{"compound": "copper mercury bromide (Cu₂HgBr₄)", "space_group": "I4̄2m", "method": "GFN1-xTB (tight binding)", "VRH shear modulus G [GPa]": 7.44, "polycrystalline Young's modulus (Hill) [GPa]": 19.19, "C11 [GPa]": 20.28, "C12 [GPa]": 11.68, "C13 [GPa]": 12.22}
{"compound": "titanium vanadium silicide (TiVSi₂)", "space_group": "Pmm2", "method": "MACE-MPA-0 (machine-learned potential)", "VRH shear modulus G [GPa]": 56.70, "polycrystalline Young's modulus (Hill) [GPa]": 151.4, "ν (Hill average)": 0.335, "longitudinal sound velocity vl (polycrystalline) [km s⁻¹]": 6.971, "polycrystalline transverse sound velocity [km s⁻¹]": 3.472, "Debye temperature (elastic) [K]": 485.0}